{"compound": "Mg2SnGeO6", "space_group": "R3", "system": "Al substituting for Ge, 1 in 4", "method": "r²SCAN+D3(BJ)", "cell spin magnetic moment [μB]": 1, "max. atomic spin moment ms [μB]": 0.106}
{"compound": "ordered In0.75Ga0.25Se0.75S0.25", "space_group": "No. 156", "system": "Sb_S, under -3% of biaxial strain in the (0001) plane (on the ordered crystal's own axes), 1 in 4", "method": "optB86b-vdW", "remark": "doubtful", "cell spin magnetic moment [μB]": 0.334, "max. atomic spin moment ms [μB]": 0.028}